Crystal & Case & Theory & Remark & Result \\
\hline
reaction Al(N(CH$_3$)$_2$)I2* → AlI$_2$* + N(CH$_3$)$_2$* on Al-terminated D023-ZrAl$_3$(110) & - & rev-vdW-DF2 & - & Al-N bond length in the transition state (breaking bond) 3.10 angstrom; imaginary frequency of the transition state (magnitude, rigid slab) 114 cm^-1; net adsorbate charge at the transition state from Bader analysis -1.40 e; change in forward activation energy on including zero-point energy -0.05 eV \\
reaction Al(Me-amd)Cl* → AlCl* + Me-amd* on Al/Cu-terminated η2-CuAl(001) (axes b < c < a) & Me-amd: N,N'-dimethylacetamidinate & rev-vdW-DF2 & the saddle has no imaginary mode on a rigid slab & Al-N bond length in the transition state (breaking bond) 3.48 angstrom; change in forward activation energy on including zero-point energy 0.01 eV \\
reaction Al(Me-amd)I2* → AlI2* + Me-amd* on Al/Cu-terminated θ-CuAl2(101) & Me-amd: N,N'-dimethylacetamidinate & rev-vdW-DF2 & - & Al-N bond length in the transition state (breaking bond) 2.69 angstrom; imaginary frequency of the transition state (magnitude, rigid slab) 110 cm^-1; net adsorbate charge at the transition state from Bader analysis -0.60 e; change in forward activation energy on including zero-point energy -0.03 eV \\